Computed values

At the rev-vdW-DF2 level, the sublimation 1/2 Ga2(C6H14NO)2(Me)4(s) → GaC8H20NO(g) (C6H14NO has SMILES CNCC(C)(C)C[O-]) (molecular crystal, space group P21/c, 2 formula units per primitive cell, hypothetical packing copied from the Al analogue) (remark: this method missed its lab check on differences between like compounds; this functional's sublimation energies depend on the pseudopotentials) shows a vibrationless sublimation energy Δ_subE at 0 K of 104.6 kJ/mol and a subl. enthalpy (298 K, ΔE_static − 2RT approximation) of 99.7 kJ/mol.
At the PBE0-D4//rev-vdW-DF2 level, the sublimation of 2 MoOF4(s) to Mo2F8O2(g) (polymeric chains, space group P21/c, 8 formula units in the primitive cell) (remark: the same calculation in rev-vdW-DF2 missed its lab check on differences between like compounds) shows a vibrationless sublimation energy Δ_subE at 0 K of 84.6 kJ/mol and a molar enthalpy of sublimation at T = 298 K of 79.7 kJ/mol.
According to rev-vdW-DF2, solid Ta(NtBu)(NMe2)3 (molecular crystal, R-3, Z = 2 per primitive cell, hypothetical packing taken from the Nb analogue, ordered model of a disordered structure) (remark: this method missed its lab check on differences between like compounds; this functional's sublimation energies depend on the pseudopotentials) has a vibrationless sublimation energy Δ_subE at 0 K of 102.1 kJ/mol, a molar enthalpy of sublimation at T = 298 K of 97.4 kJ/mol, a cohesive energy of the crystal relative to unrelaxed molecules of 103.3 kJ/mol and a single-molecule energy change on optimisation in vacuo from the solid-state geometry of -1.2 kJ/mol.
At the r²SCAN-D4//rev-vdW-DF2 level, solid Sn(C6H12NS2)2(C4H9)2 (C6H12NS2 has SMILES CCCCN(C)C(=S)[S-], C4H9 has SMILES [CH2-]CCC) (crystal of discrete molecules packed in C2/c, 2 f.u. in the primitive cell) (remark: the same calculation in rev-vdW-DF2 missed its lab check on differences between like compounds) shows a vibrationless sublimation energy Δ_subE at 0 K of 167.8 kJ/mol, a molar enthalpy of sublimation at T = 298 K of 164.8 kJ/mol and a change in D4 dispersion energy on sublimation (static, gas minus crystal) of 108.9 kJ/mol.
At the r²SCAN-D4//rev-vdW-DF2 level, the sublimation Ir2(cod)2(OEt)2(s) → Ir2(cod)2(OEt)2(g) (crystal of discrete molecules packed in P2/c, 2 f.u. in the primitive cell) (remark: the same calculation in rev-vdW-DF2 missed its lab check on differences between like compounds) shows a vibrationless sublimation energy Δ_subE at 0 K of 140.0 kJ/mol, a subl. enthalpy (298 K, ΔE_static − 2RT approximation) of 135.0 kJ/mol and a change in D4 dispersion energy on sublimation (static, gas minus crystal) of 97.4 kJ/mol.
According to rev-vdW-DF2, solid C9H21O3Sb (SMILES CC(C)[O][Sb]([O]C(C)C)[O]C(C)C) (molecular crystal, orthorhombic, Pbca, Z = 8) (remark: this method missed its lab check on differences between like compounds; this functional's sublimation energies depend on the pseudopotentials) has a vibrationless sublimation energy Δ_subE at 0 K of 106.7 kJ/mol, a subl. enthalpy (298 K, ΔE_static − 2RT approximation) of 101.7 kJ/mol, a cohesive energy of the crystal relative to unrelaxed molecules of 115.8 kJ/mol and a single-molecule energy change on optimisation in vacuo from the solid-state geometry of -9.2 kJ/mol.
At the rev-vdW-DF2 level, Ti(C7H13BN)Cl3 (solid) (molecular solid, space group P21, 2 formula units in the primitive cell) (remark: this method missed its lab check on differences between like compounds; this functional's sublimation energies depend on the pseudopotentials) shows a vibrationless sublimation energy Δ_subE at 0 K of 101.5 kJ/mol, a molar enthalpy of sublimation at T = 298 K of 97.4 kJ/mol, a cohesive energy of the crystal relative to unrelaxed molecules of 104.5 kJ/mol and a single-molecule energy change on optimisation in vacuo from the solid-state geometry of -3.1 kJ/mol.
According to rev-vdW-DF2, solid Al(C3H9As)Br3 (C3H9As has SMILES C[As](C)C) (molecular crystal, space group P21/m, 2 formula units per primitive cell, hypothetical packing copied from the Ga analogue) (remark: this method missed its lab check on differences between like compounds; this functional's sublimation energies depend on the pseudopotentials) has a vibrationless sublimation energy Δ_subE at 0 K of 107.0 kJ/mol, a molar enthalpy of sublimation at T = 298 K of 102.4 kJ/mol, a cohesive energy of the crystal relative to unrelaxed molecules of 120.1 kJ/mol and a single-molecule energy change on optimisation in vacuo from the solid-state geometry of -13.1 kJ/mol.
At the r²SCAN+rVV10//rev-vdW-DF2 level, solid Ru(C5H4Me)(CO)2Cl (crystal of discrete molecules packed in P21/c, 4 f.u. in the primitive cell) (remark: the same calculation in rev-vdW-DF2 missed its lab check on differences between like compounds) shows a vibrationless sublimation energy Δ_subE at 0 K of 108.3 kJ/mol and a molar enthalpy of sublimation at T = 298 K of 103.0 kJ/mol.
According to r²SCAN+rVV10//rev-vdW-DF2, solid Sn(iPr-amd)2 (molecular crystal, orthorhombic, Pbca, Z = 8) (remark: the same calculation in rev-vdW-DF2 missed its lab check on differences between like compounds) has a vibrationless sublimation energy Δ_subE at 0 K of 132.4 kJ/mol and a molar enthalpy of sublimation at T = 298 K of 128.3 kJ/mol.
At the PBE0-D4//rev-vdW-DF2 level, the direct conversion of solid Ni2(C5H5)2(CO)2 into Ni2(C5H5)2(CO)2 vapor (molecular crystal, P-1, Z = 4 (primitive cell), ordered model of the disordered structure) (remark: the same calculation in rev-vdW-DF2 missed its lab check on differences between like compounds) shows a vibrationless sublimation energy Δ_subE at 0 K of 99.2 kJ/mol, a subl. enthalpy (298 K, ΔE_static − 2RT approximation) of 94.2 kJ/mol and a change in D4 dispersion energy on sublimation (static, gas minus crystal) of 104.4 kJ/mol.
According to rev-vdW-DF2, solid Rh(C5Me5)(cod) (molecular crystal, space group P21/c, 4 formula units per primitive cell, hypothetical packing copied from the Co analogue) (remark: this method missed its lab check on differences between like compounds; this functional's sublimation energies depend on the pseudopotentials) has a vibrationless sublimation energy Δ_subE at 0 K of 111.7 kJ/mol, a molar enthalpy of sublimation at T = 298 K of 106.6 kJ/mol, a cohesive energy of the crystal relative to unrelaxed molecules of 114.4 kJ/mol and a single-molecule energy change on optimisation in vacuo from the solid-state geometry of -2.7 kJ/mol.